Formula, Symmetry, Functional, Remark, Result, experiment
AgInGeO₄, "I4̄, tetragonal", SevenNet-l3i5 (machine-learned potential), -, polycrystalline shear modulus in the Voigt-Reuss-Hill approximation 12.77 GPa; Young's modulus (Voigt–Reuss–Hill average) 35.52 GPa; elastic modulus C11 77.74 GPa; elastic modulus C12 49.84 GPa; elastic modulus C13 48.92 GPa; elastic modulus C33 53.78 GPa, -
NbVO₅, "Pmn2₁, orthorhombic", DFT-PBEsol, -, polycrystalline shear modulus in the Voigt-Reuss-Hill approximation 44.90 GPa; Young's modulus (Voigt–Reuss–Hill average) 120.5 GPa; Voigt-Reuss-Hill Poisson ratio ν_VRH 0.342, -
RuNi₂Ga₃, "P4/mmm, tetragonal", MACE-MPA-0 (machine-learned potential), -, polycrystalline shear modulus in the Voigt-Reuss-Hill approximation 57.98 GPa; Young's modulus (Voigt–Reuss–Hill average) 155.7 GPa; elastic modulus C11 216.9 GPa; elastic modulus C12 140.8 GPa; elastic modulus C13 133.2 GPa; elastic modulus C33 237.0 GPa, -
2H-SiC, P63mc, GFN1-xTB (tight binding), -, polycrystalline shear modulus in the Voigt-Reuss-Hill approximation 132.9 GPa; Young's modulus (Voigt–Reuss–Hill average) 327.2 GPa; elastic modulus C11 396.5 GPa; elastic modulus C12 121.8 GPa; elastic modulus C13 80.01 GPa; elastic modulus C33 469.4 GPa, "SiC (phase not stated): shear modulus = 168 GPa (298 K); SiC (α, P63mc): Young's modulus = 410 GPa (ceramic of density 3.10 g/cm3)"
TaNbC, "Pmc2₁, orthorhombic", PET-OMat-S (machine-learned potential), -, polycrystalline shear modulus in the Voigt-Reuss-Hill approximation 108.9 GPa; Young's modulus (Voigt–Reuss–Hill average) 283.5 GPa; maximum zone-centre vibrational frequency of the computational cell 643.9 cm-1; energy relative to the composition-weighted average of Nb₂C and Ta₂C in their Pnma forms -2.485 meV/atom; Voigt-Reuss-Hill Poisson ratio ν_VRH 0.301; longitudinal sound velocity vl (polycrystalline) 5.842 km s⁻¹, -
Pt₃Cu₄, "R3m, rhombohedral", MEAM (force field), -, polycrystalline shear modulus in the Voigt-Reuss-Hill approximation 54.67 GPa; Young's modulus (Voigt–Reuss–Hill average) 149.8 GPa; elastic modulus C11 309.7 GPa; elastic modulus C12 167.2 GPa; elastic modulus C13 144.1 GPa; elastic modulus C33 228.5 GPa, -
GaB₅N₆, "P6̄2m, hexagonal", vdW-DF3-opt2, -, polycrystalline shear modulus in the Voigt-Reuss-Hill approximation 78.97 GPa; Young's modulus (Voigt–Reuss–Hill average) 197.3 GPa; maximum zone-centre vibrational frequency of the computational cell 1455 cm-1; Voigt-Reuss-Hill Poisson ratio ν_VRH 0.249, -
ordered Sn₀.₅Si₀.₅O₂, "C222₁, orthorhombic", DFT-PBEsol, -, polycrystalline shear modulus in the Voigt-Reuss-Hill approximation 15.79 GPa; Young's modulus (Voigt–Reuss–Hill average) 30.52 GPa; Voigt-Reuss-Hill Poisson ratio ν_VRH -0.034; longitudinal sound velocity vl (polycrystalline) 2.918 km s⁻¹; shear sound speed (polycrystalline) 2.097 km s⁻¹; θD from elastic constants 266.6 K, -
EuMgAl3, F222, PET-OMat-S (machine-learned potential), -, polycrystalline shear modulus in the Voigt-Reuss-Hill approximation 36.62 GPa; Young's modulus (Voigt–Reuss–Hill average) 88.51 GPa; Voigt-Reuss-Hill Poisson ratio ν_VRH 0.209; longitudinal sound velocity vl (polycrystalline) 5.128 km s⁻¹; shear sound speed (polycrystalline) 3.111 km s⁻¹; θD from elastic constants 362.1 K, -
MgCdPt₄Ga₂, "Cmmm, orthorhombic", PET-MAD-S 1.6 (machine-learned potential), doubtful: the cell is unstable against strain in DFT, polycrystalline shear modulus in the Voigt-Reuss-Hill approximation 23.55 GPa; Young's modulus (Voigt–Reuss–Hill average) 67.25 GPa; Voigt-Reuss-Hill Poisson ratio ν_VRH 0.428; longitudinal sound velocity vl (polycrystalline) 3.638 km s⁻¹; shear sound speed (polycrystalline) 1.292 km s⁻¹; θD from elastic constants 175.1 K, -
Pd₄Ag₂Au, "C2, monoclinic", PET-OMAD-S (machine-learned potential), -, polycrystalline shear modulus in the Voigt-Reuss-Hill approximation 46.94 GPa; Young's modulus (Voigt–Reuss–Hill average) 128.2 GPa; maximum zone-centre vibrational frequency of the computational cell 206.9 cm-1; energy relative to the composition-weighted average of Pd₄Au₃ and Pd₄Ag₃ in their Immm forms -4.594 meV/atom; Voigt-Reuss-Hill Poisson ratio ν_VRH 0.366; longitudinal sound velocity vl (polycrystalline) 4.150 km s⁻¹, -
V₂CuGa, "P2₁/m, monoclinic", MACE-MPA-0 (machine-learned potential), -, polycrystalline shear modulus in the Voigt-Reuss-Hill approximation 48.89 GPa; Young's modulus (Voigt–Reuss–Hill average) 130.4 GPa; Voigt-Reuss-Hill Poisson ratio ν_VRH 0.334; longitudinal sound velocity vl (polycrystalline) 5.174 km s⁻¹; shear sound speed (polycrystalline) 2.586 km s⁻¹; θD from elastic constants 364.1 K, -
Ni₂PdSi₄, "Cm, monoclinic", MACE-MPA-0 (machine-learned potential), -, polycrystalline shear modulus in the Voigt-Reuss-Hill approximation 45.41 GPa; Young's modulus (Voigt–Reuss–Hill average) 122.8 GPa; maximum zone-centre vibrational frequency of the computational cell 374.9 cm-1; energy relative to the composition-weighted average of Pd₃Si₄ and Ni₃Si₄ in their C2/m forms 41.68 meV/atom; Voigt-Reuss-Hill Poisson ratio ν_VRH 0.352; longitudinal sound velocity vl (polycrystalline) 5.903 km s⁻¹, -
Nb₁₀Mo, "C2/m, monoclinic", MACE-MPA-0 (machine-learned potential), -, polycrystalline shear modulus in the Voigt-Reuss-Hill approximation 34.68 GPa; Young's modulus (Voigt–Reuss–Hill average) 97.91 GPa; Voigt-Reuss-Hill Poisson ratio ν_VRH 0.412; longitudinal sound velocity vl (polycrystalline) 5.176 km s⁻¹; shear sound speed (polycrystalline) 2.006 km s⁻¹; θD from elastic constants 258.6 K, -
Sc4SbTe2S2, C2/m, PET-OMat-S (machine-learned potential), -, polycrystalline shear modulus in the Voigt-Reuss-Hill approximation 32.92 GPa; Young's modulus (Voigt–Reuss–Hill average) 82.34 GPa; maximum zone-centre vibrational frequency of the computational cell 271.3 cm-1; energy relative to the composition-weighted average of Sc₄SbTe₄ and Sc₄SbS₄ in their C2/m forms 5.595 meV/atom; Voigt-Reuss-Hill Poisson ratio ν_VRH 0.251; longitudinal sound velocity vl (polycrystalline) 4.596 km s⁻¹, -
YRh₄Ga₂Al, "R3̄m, rhombohedral", MACE-MPA-0 (machine-learned potential), -, polycrystalline shear modulus in the Voigt-Reuss-Hill approximation 51.72 GPa; Young's modulus (Voigt–Reuss–Hill average) 139.9 GPa; elastic modulus C11 248.0 GPa; elastic modulus C12 129.2 GPa; elastic modulus C13 125.9 GPa; elastic modulus C33 184.2 GPa, -
Ag₂In₂STe₃, "C2, monoclinic", DFT-PBEsol, -, polycrystalline shear modulus in the Voigt-Reuss-Hill approximation 14.69 GPa; Young's modulus (Voigt–Reuss–Hill average) 39.95 GPa; Voigt-Reuss-Hill Poisson ratio ν_VRH 0.359; longitudinal sound velocity vl (polycrystalline) 3.377 km s⁻¹; shear sound speed (polycrystalline) 1.582 km s⁻¹; θD from elastic constants 169.9 K, -
Ta₅Fe, "P4/mmm, tetragonal", SevenNet-l3i5 (machine-learned potential), -, polycrystalline shear modulus in the Voigt-Reuss-Hill approximation 30.17 GPa; Young's modulus (Voigt–Reuss–Hill average) 86.56 GPa; elastic modulus C11 265.2 GPa; elastic modulus C12 188.2 GPa; elastic modulus C13 206.8 GPa; elastic modulus C33 250.8 GPa, -
MgCdS2, P-4m2, rVV10, -, polycrystalline shear modulus in the Voigt-Reuss-Hill approximation 17.51 GPa; Young's modulus (Voigt–Reuss–Hill average) 47.59 GPa; energy relative to the composition-weighted average of CdS and MgS in their F4̄3m forms 1.073 meV/atom; Voigt-Reuss-Hill Poisson ratio ν_VRH 0.359; longitudinal sound velocity vl (polycrystalline) 4.832 km s⁻¹; shear sound speed (polycrystalline) 2.265 km s⁻¹, -
RbLiZnSe₂, "I4̄m2, tetragonal", DFT-r2SCAN, -, polycrystalline shear modulus in the Voigt-Reuss-Hill approximation 18.21 GPa; Young's modulus (Voigt–Reuss–Hill average) 45.15 GPa; elastic modulus C11 70.02 GPa; elastic modulus C12 9.07 GPa; elastic modulus C13 14.89 GPa; elastic modulus C33 45.41 GPa, -
honeycomb lithium iridate, -, DFT-PBEsol, -, polycrystalline shear modulus in the Voigt-Reuss-Hill approximation 60.61 GPa; Young's modulus (Voigt–Reuss–Hill average) 157.1 GPa; Voigt-Reuss-Hill Poisson ratio ν_VRH 0.296; longitudinal sound velocity vl (polycrystalline) 5.145 km s⁻¹; shear sound speed (polycrystalline) 2.771 km s⁻¹, -
SrMg₂In₆, "Immm, orthorhombic", MACE-MPA-0 (machine-learned potential), -, polycrystalline shear modulus in the Voigt-Reuss-Hill approximation 10.34 GPa; Young's modulus (Voigt–Reuss–Hill average) 28.10 GPa; Voigt-Reuss-Hill Poisson ratio ν_VRH 0.360; longitudinal sound velocity vl (polycrystalline) 2.967 km s⁻¹; shear sound speed (polycrystalline) 1.389 km s⁻¹; θD from elastic constants 152.6 K, -
Sc₂Zr₂N₃, "C2/m, monoclinic", SevenNet-0 (machine-learned potential), -, polycrystalline shear modulus in the Voigt-Reuss-Hill approximation 73.71 GPa; Young's modulus (Voigt–Reuss–Hill average) 194.8 GPa; Voigt-Reuss-Hill Poisson ratio ν_VRH 0.321; longitudinal sound velocity vl (polycrystalline) 7.127 km s⁻¹; shear sound speed (polycrystalline) 3.659 km s⁻¹; θD from elastic constants 511.8 K, -
Sn3GeSe4S4, P1, SevenNet-l3i5+D3(BJ) (machine-learned potential), -, polycrystalline shear modulus in the Voigt-Reuss-Hill approximation 8.49 GPa; Young's modulus (Voigt–Reuss–Hill average) 21.36 GPa; maximum zone-centre vibrational frequency of the computational cell 381.9 cm-1; energy relative to the composition-weighted average of GeSeS and SnSeS in their Pc forms -1.665 meV/atom; Voigt-Reuss-Hill Poisson ratio ν_VRH 0.259, -